We ran r²SCAN on an added helium atom in amorphous Ti35Al15N50 (mean over cells, without zero-point energy) (remark: not checked against measurements; the glass itself settled at a site, which makes this unsure; leaves out a cell with no converged saddle; for H in metallic glasses such barriers are mostly above the measured ones; a learned potential made the glass) and found that its activation energy of diffusion is 1.99 eV.

When an added sulfur atom in amorphous TaN (mean over cells, without zero-point energy) is calculated with PBEsol on rescaled r2SCAN geometries (remark: not checked against measurements; the glass itself settled at a site, which makes this unsure; the glass itself settled at a saddle, which makes this unsure; a most stable site has a host atom moved to another place, and a lower one may have been missed; one hop may have a higher saddle; leaves out a cell with no converged saddle; for H in metallic glasses such barriers are mostly above the measured ones; a learned potential made the glass), the activation energy of diffusion is 4.48 eV.

When an added nitrogen atom in amorphous Mo2C (mean over cells, without zero-point energy) is calculated with PBEsol on rescaled r2SCAN geometries (remark: not checked against measurements; a saddle's energy may be too low, if the glass itself settled; a most stable site has a host atom moved to another place, and a lower one may have been missed; a cell of the glass isn't fully settled; the settled glass's own saddles weren't calculated, which makes the barrier unsure; for H in metallic glasses such barriers are mostly above the measured ones; a learned potential made the glass), the activation energy of diffusion is 2.55 eV.

We ran PBEsol on rescaled r2SCAN geometries on an added chlorine atom in amorphous W2N (in one cell, at the highest saddle of the easiest endless path, with nearby atoms W 2.40, W 2.47, W 2.49, N 2.57, W 2.57, N 2.62, N 2.66, W 2.71, W 2.95 Å away, without zero-point energy) (remark: not checked against measurements; the glass itself settled at a saddle, which makes this unsure; a most stable site has a host atom moved to another place, and a lower one may have been missed; for H in metallic glasses such barriers are mostly above the measured ones; a learned potential made the glass) and found that its activation energy of diffusion is 3.62 eV.

When an extra B atom in amorphous Ta2N (in one cell, at the highest saddle of the easiest endless path, with nearby atoms N 1.55, Ta 2.19, Ta 2.20, Ta 2.31, Ta 2.33, Ta 2.34, Ta 2.77 Å away, without zero-point energy) is calculated with r²SCAN (remark: not checked against measurements; a most stable site has a host atom moved to another place, and a lower one may have been missed; an unconverged hop may be higher; for H in metallic glasses such barriers are mostly above the measured ones; a learned potential made the glass), the activation energy of diffusion is 2.95 eV.

We ran r²SCAN on an added chlorine atom in amorphous W2C (in one cell, at the highest saddle of the easiest endless path, with nearby atoms W 2.38, W 2.39, W 2.41, W 2.43, C 2.55, C 2.55, C 2.60, W 2.82 Å away, without zero-point energy) (remark: not checked against measurements; a most stable site has a host atom moved to another place, and a lower one may have been missed; for H in metallic glasses such barriers are mostly above the measured ones; a learned potential made the glass) and found that its activation energy of diffusion is 3.33 eV.

When an extra C atom in amorphous WN (in one cell, at the highest saddle of the easiest endless path, with nearby atoms N 1.81, W 2.02, W 2.06, W 2.08, W 2.14, W 2.28 Å away, without zero-point energy) is calculated with RPBE on rescaled r2SCAN geometries (remark: not checked against measurements; a most stable site has a host atom moved to another place, and a lower one may have been missed; an unconverged hop may be higher; for H in metallic glasses such barriers are mostly above the measured ones; a learned potential made the glass), the activation energy of diffusion is 3.20 eV.

We ran r²SCAN on an added fluorine atom in amorphous Ti42Si8N50 (in one cell, at the highest saddle of the easiest endless path, with nearby atoms Ti 2.01, Ti 2.03, Ti 2.07, N 2.30, Ti 2.49 Å away, without zero-point energy) (remark: not checked against measurements; a most stable site has a host atom moved to another place, and a lower one may have been missed; for H in metallic glasses such barriers are mostly above the measured ones; a learned potential made the glass) and found that its activation energy of diffusion is 2.66 eV.

When an extra C atom in amorphous W4N (in one cell, at the highest saddle of the easiest endless path, with nearby atoms W 1.94, W 1.96, W 2.22, W 2.28, W 2.30 Å away, without zero-point energy) is calculated with RPBE on rescaled r2SCAN geometries (remark: not checked against measurements; the glass itself settled at a site, which makes this unsure; a cell of the glass isn't fully settled; the settled glass's own saddles weren't calculated, which makes the barrier unsure; a most stable site has a host atom moved to another place, and a lower one may have been missed; for H in metallic glasses such barriers are mostly above the measured ones; a learned potential made the glass), the activation energy of diffusion is 2.35 eV.